Simulation summary

* an extra Cu atom in amorphous ZrSiO4, charge +2, mean over cells: r2SCAN (remark: not checked against measurements; a learned potential made the glass) diffusion barrier for 10 Å of travel starting at the global-minimum site 2.04 eV
* β-phase Si₃N₄ (0001) surface with areal densities of 6.0 NH₂/nm² and 6.0 NH/nm², gain peak (mostly the scissor of NH2 bonded to Si) in the infrared difference spectrum (after less before, reacting groups only, field normal to the surface, 20 cm-1 line width) of the step N-H* + Hf(MeCp)2Me(OMe) → N-Hf(MeCp)2(OMe)* + CH4, 1.5 nm² cell: r2SCAN+rVV10 (remark: not checked against measurements; the product may have lower forms) IR intensity gain per cell, expressed as a single line of equal peak height 26 km/mol
* a-SiO₂ slab with 4.1 surface OH per nm², reaction O-[C4H12NSi]* + CoCp2 → O-Co(C5H5)* + [C4H12NSi]C5H5 (CoCp2 = bis(cyclopentadienyl)cobalt) at a full inhibitor layer of bis(dimethylamino)dimethylsilane (bound by SiMe2(NMe2)2 + H* → SiC4H12N* + C2H7N; 2.1 per nm²), 1.45 nm² cell: rev-vdW-DF2//r2SCAN+rVV10 (remark: not checked against measurements; from a constrained structure, not a true saddle; its electronic state is in doubt; one patch of a glass that a learned potential made; the slab has a lower form) ΔE_TS (vs. separated reactants) 3.85 eV, transition-state energy relative to the adsorbed state 4.54 eV
* vanadium on Zr's site in free-standing monolayer 1T-ZrS2: HSE06 (remark: such values missed their lab check) (2+/0) defect level above the top of the valence band 0.22 eV, (2+/0) defect level below the bottom of the conduction band 1.83 eV, defect level ε(+2/0) with respect to the vacuum level -6.89 eV
* a-HfO₂ slab with 6.7 surface OH per nm², reaction O-[C3H9Si]* + Hf(OtBu)4 → O-Hf(OtBu)3* + [C3H9Si]OtBu (Hf(OtBu)4 = tetrakis(tert-butoxo)hafnium) at a full inhibitor layer of (dimethylamino)trimethylsilane (bound by SiMe3(NMe2) + H* → SiC3H9* + C2H7N; 2.5 per nm²), less one molecule per cell,, 1.19 nm² cell: rev-vdW-DF2//r2SCAN+rVV10 (remark: not checked against measurements; one patch of a glass that a learned potential made; the separated products may be too high) E(separated products) − E(separated reactants) -0.31 eV
* P + Ge system (two neutral atoms in free space), lowest electronic state found, relative to the separate atoms: scalar-relativistic PBE0 (remark: not checked against measurements) two-body interaction energy at 1.8 Å separation -2.137 eV, two-body interaction energy at 2 Å separation -3.085 eV
* otherwise H-covered Si(001)-2×1, strained by +3.0% in its plane, reaction Cl* + H* → HCl(g) (recombinative desorption) with one atom from each of two neighbouring top atoms that aren't dimerised (SiH-Cl and SiH-H), 2.51 nm² cell: transition-state theory on ωB97M-V//r2SCAN+rVV10 (remark: r2SCAN+rVV10 missed its lab check on barriers; a lower path may exist) log10 of the rate constant in s⁻¹ at 400 °C -4.8, log10 of the rate constant in s⁻¹ at 600 °C -0.8, log10 of the rate constant in s⁻¹ at 800 °C 1.8, log10 of the rate constant in s⁻¹ at 1000 °C 3.6
* 5-layer stack of BN in Ab Ca Ab Ba Ab stacking, sites lettered from the bottom, anions in capitals: r2SCAN+rVV10 (remark: not checked against measurements) site-averaged electrostatic potential difference φ_2 − φ_1 (layers indexed bottom to top) -90.4 mV, upward e⁻ transfer (layer 1 → layer 2) 2.99 ×10¹² cm⁻², site-averaged electrostatic potential difference φ_3 − φ_2 (layers indexed bottom to top) 121.8 mV, upward e⁻ transfer (layer 2 → layer 3) -3.28 ×10¹² cm⁻², site-averaged electrostatic potential difference φ_4 − φ_3 (layers indexed bottom to top) 1.9 mV, upward e⁻ transfer (layer 3 → layer 4) 0.01 ×10¹² cm⁻²
* amorphous InGaZnO4 (cooled at 270 K/ps), In atom (neighbours O at 2.07, 2.10, 2.10, 2.16 and 2.44 Å; nearest metal In at 3.13 Å; 3.77 Å from the defect) at interstitial H (charge +1; as a hydroxyl; nearest metals Ga at 2.6 Å, Zn at 2.7 Å, In at 2.7 Å, In at 3.0 Å and In at 3.0 Å): r2SCAN (remark: such values missed their lab check, which had only other elements; a learned potential made the glass; includes a lasting rearrangement of the glass) ¹¹⁵In quadrupolar coupling constant C_Q 88 MHz, quadrupole asymmetry parameter η 0.50
* hydroxylated α-Al₂O₃(0001) slab carrying 15.3 bridging OH groups per square nanometer of surface, C atom (in C3H7Cl2Si; bonded to 3 H and C) of the adsorbed product of the step O-H* + Si(nPr)Cl3 → O-Si(nPr)Cl2* + HCl, coverage 0.73 per nm²: r2SCAN ΔSCF on r2SCAN+rVV10 geometries (remark: not checked against measurements; the product may have lower forms) core-level C 1s binding-energy shift (relative to C bonded to 3 H and C in gaseous Si(nPr)Cl3) -1.73 eV, initial-state part of the C 1s shift (relative to C bonded to 3 H and C in gaseous Si(nPr)Cl3) -0.90 eV, final-state (screening) part of the C 1s shift (relative to C bonded to 3 H and C in gaseous Si(nPr)Cl3) -0.83 eV
* second transition state in the aqueous cleavage of the Si-C bond of Si(OH)3-C(SiH3)3 (a cluster model of SiC or SiCO) by acid hydrolysis with H3O⁺, 3 further explicit waters, etchant at 1 mol/L, associative path; at this point: Si-C breaks and 3 H transfers: ωB97M-V/SMD//B3LYP-D4 bond order (Wiberg) of the Si–C linkage to the departing fragment 0.14, IAO-derived charge of the silicon center 1.92 e, q_IAO(leaving C) -1.53 e
* O-site N with added H close to the a-Al₂O₃/a-InGaZn₄O₇ interface, 6.4 Å into the amorphous InGaZn4O7 from interface 1: r2SCAN (remark: one site in one model; includes a wider rearrangement of the stack; not checked against measurements) E_B, positive when bound, relative to interstitial H 6.9 Å deep in amorphous InGaZn₄O₇, E_F = E_VBM of amorphous InGaZn₄O₇ -0.53 eV, binding energy of H relative to interstitial H at 6.9 Å into the amorphous InGaZn₄O₇, positive for bound, E_F at the a-InGaZn₄O₇ midgap 0.28 eV, H dissociation energy to interstitial H 6.9 Å into a-InGaZn₄O₇, E_F at the CBM of a-InGaZn₄O₇ 0.28 eV
* one K atom on free-standing pristine monolayer h-BN, at the transition state for passing through: r2SCAN+rVV10 normal distance to the central plane of the 2D layer 0.02 Å, QTAIM charge of K 0.76 e, local magnetic moment on the K atom from Hirshfeld partitioning 0.09 μ_B, total magnetic moment 1 μ_B, minimum K–B distance 2.32 Å, minimum K–N distance 2.33 Å
* dissociation of SiHF₂* into SiHF* and F* on Si-terminated hexagonal MoSi₂(101̄1): harmonic transition-state theory on optB88-vdW//rev-vdW-DF2 (remark: the same calculation in rev-vdW-DF2 missed its lab check on barriers; the surface itself rearranges; a pose with a barely broken bond is lower) lg(k_fwd/s⁻¹) at 200 °C 12.6, lg(k_fwd/s⁻¹) at 300 °C 12.6, lg(k_fwd/s⁻¹) at 400 °C 12.7
* F + Mg system (two neutral atoms in free space), lowest electronic state found: scalar-relativistic r2SCAN highest occupied molecular orbital energy at a separation of 1.5 Å -4.72 eV
* Cl adatom on freestanding monolayer 1T-HfS₂: dielectric-dependent range-separated hybrid r2SCAN (remark: such values missed their lab check) (+/-) defect level above the top of the valence band 1.33 eV, (+/-) defect level below the bottom of the conduction band 1.73 eV, defect level ε(+1/-1) with respect to the vacuum level -6.17 eV
* gaseous Al(dmap)I2, 10 Pa in 100 Pa of N2, dmap: 1-dimethylamino-2-propoxide: unimolecular rate theory on PBE0-D3(BJ) (remark: the same calculation in ωB97M-V missed its lab check on main-group rates) log10 of the summed rate of all one-step unimolecular decomposition pathways in s⁻¹ at 100 °C -22.2, log10 of the summed rate of all one-step unimolecular decomposition pathways in s⁻¹ at 200 °C -14.1, log10 of the summed rate of all one-step unimolecular decomposition pathways in s⁻¹ at 300 °C -8.4, log10 of the summed rate of all one-step unimolecular decomposition pathways in s⁻¹ at 400 °C -4.2, T(k_tot = 0.01 s⁻¹) for one-step unimolecular decomposition 470 °C
* intermediate in the aqueous oxidation of the Si-H bond of SiH2F-H by HO2⁻, 3 further explicit waters, etchant at 1 mol/L, multistep oxidation; at this point: adduct: B3LYP-D4/C-PCM silicon–hydrogen separation along the bond to the leaving group 1.491 Å, length of the new Si-O bond 1.850 Å, bond angle between the newly attached and departing groups 92 deg
* Hf₀.₅Zr₀.₅O₂:Sc (Pca2₁, 6.25% cation-site substitution, 1.56% of O sites vacant for charge balance), stress-free, one quasi-random Hf15Zr15Sc2O63 cell, single domain, axis 1 the long one and 3 along the polarization as counted from fluorite: r2SCAN (remark: not checked against measurements) elastic tensor component C44 84 GPa, elastic tensor component C55 81 GPa, elastic tensor component C66 117 GPa
* amorphous In-Ga-Zn oxide (In:Ga:Zn = 5:1:6), O atom (bonded to 1 Ga and 2 Zn; 3.26 Å from the defect) at interstitial H (charge -1; as H on metal; nearest metals Zn at 1.7 Å, Zn at 1.7 Å, Zn at 1.8 Å, In at 2.9 Å and Zn at 3.3 Å): r2SCAN (remark: not checked against measurements; a learned potential made the glass; usually not the lowest form at this charge; includes a lasting rearrangement of the glass; without the cell's charged background, about 0.2 eV higher per unit of positive charge; with the core hole its sign may differ) O 1s XPS binding energy shift (initial-state approximation) referenced to the mean of all O sites in the defect-free film -0.03 eV, O 1s BE shift (initial state only, same atom, defective minus pristine) 0.18 eV
* the (332)[1-10] symmetric tilt grain boundary in β-Sn: RPBE (remark: not checked against measurements) separation work 0.53 J/m²
* HfO₂:Sr (Pca2₁, 3.12% cation-site substitution, 1.56% of O sites vacant for charge balance), (001) film at 0% biaxial strain, one quasi-random Hf31SrO63 cell: PBEsol (remark: not checked against measurements) average low-frequency dielectric constant at constant strain 22.4, static dielectric constant normal to the film at fixed strain 22.9, average high-frequency dielectric constant ε_∞ 5.08, static dielectric constant for E ∥ a (long axis), clamped cell 20.2, ε_22^S (static) 24.1, static dielectric constant along the polar c axis at fixed strain 22.9
* Cr + Cu system (two neutral atoms in free space), lowest electronic state found, classical scattering by the repulsive part of the potential, by centre-of-mass energy: scalar-relativistic MP2 (remark: not checked against measurements; less sure, as one determinant describes the pair poorly) MTCS at 100 eV 3.23 Å², MTCS at 300 eV 1.97 Å², MTCS at 1000 eV 1.05 Å², MTCS at 3000 eV 0.552 Å²
* InAs [F4̄3m], γ-line for a rigid shift of 1/2[11̄0] on the (111) plane, in the shuffle set, with 10×10²⁰ free electrons per cm³: r2SCAN (remark: not checked against measurements) γ_us (normal and lateral relaxation) 559 mJ/m², position of the unstable stacking fault as a fraction of the slip vector (normal and lateral relaxation) 0.5
* gas-phase reaction S(OtBu)2 → S(OH)(OtBu) + Me2C=CH2: transition-state theory on ωB97M-V//PBE0-D3(BJ) (remark: not checked against measurements) log10 of the first-order rate coefficient at the high-pressure limit, in s⁻¹, at 200 °C -10.1, log10 of the first-order rate coefficient at the high-pressure limit, in s⁻¹, at 300 °C -5.8, log10 of the first-order rate coefficient at the high-pressure limit, in s⁻¹, at 400 °C -2.8
* wurtzite AlN, C-for-Al substitution (C_Al), neutral, 1 unpaired electron, C relaxed off the site, 1e20 defects/cm³, averaged over directions: r2SCAN + T-matrix and Boltzmann transport (remark: this method missed its lab check; leaves out scattering by the defect's spin or reorientation) κ_ph at T = 200 K 320 W/mK, κ_ph at T = 400 K 145 W/mK, κ_ph at T = 600 K 97.2 W/mK
* amorphous InGaZnO_x (In/Ga/Zn molar ratio 1/1/2), O atom (bonded to 1 In, 1 Ga and 2 Zn; 3.88 Å from the defect) at an O vacancy (charge +2; the missing O was bonded to 2 Ga and 1 Zn; nearest metals Ga at 1.7 Å, Zn at 1.9 Å, Ga at 1.9 Å, Zn at 3.3 Å and In at 3.3 Å): LAK on r2SCAN geometries (remark: such values missed their lab check; a learned potential made the glass; the structure isn't a minimum in HSE06; includes a lasting rearrangement of the glass) C_Q(¹⁷O) 2.75 MHz
* amorphous InGaZnO_x (In/Ga/Zn molar ratio 4/2/3), O atom (bonded to 3 In and 1 Ga at 1.89 to 2.36 Å), defect-free, quenched sample 1: r2SCAN with semicore states (remark: such values missed their lab check; a learned potential made the glass) C_Q(¹⁷O) 1.54 MHz
* the gas-phase reaction WF6(SMe2) → WF6 + Me2S: PBE0-D3(BJ) (remark: this method missed its lab check) bond dissociation enthalpy at 298 K 17.4 kJ mol⁻¹, reaction entropy at a temperature of 298 K and a pressure of 1 bar 156 J/(mol K)
* As + Cs system (two neutral atoms in free space), lowest electronic state found, relative to the separate atoms: scalar-relativistic Hartree-Fock (remark: not checked against measurements) two-body interaction energy at 2.2 Å separation 3.902 eV, two-body interaction energy at 2.4 Å separation 2.415 eV, two-body interaction energy at 2.6 Å separation 1.090 eV, two-body interaction energy at 2.8 Å separation 0.361 eV
* *CH₂CHCHCH₂ → *CH₂CHCHCH + *H over Rh(111): optB88-vdW//rev-vdW-DF2 (remark: not checked against measurements) Δ_rE for separately adsorbed species -0.01 eV
* bare (0001)-oriented ruthenium surface, surface Ru atom (bonded to H and 9 Ru, and to Si of the adsorbate; 0.1 Å above the adsorbate-free surface's top heavy atom; one of 2 alike) beside reacted SiH2I2 (split into Si (on Ru), 2 × H (on Ru) and 2 × I (on Ru)), coverage 0.99 per nm²: r2SCAN ΔSCF on r2SCAN+rVV10 geometries (remark: its lab check passed, but had no case like this; other products may be lower) Ru 3d5/2 core-level binding energy relative to E_F (calibrated against one experimental peak) 279.69 eV, Ru 3d5/2 core-level shift with respect to the substrate line -0.30 eV, Ru 3d5/2 core-level shift excluding final-state screening, relative to the same line of the substrate -0.32 eV, final-state relaxation term in BE(Ru 3d5/2) − BE(substrate Ru 3d5/2) 0.02 eV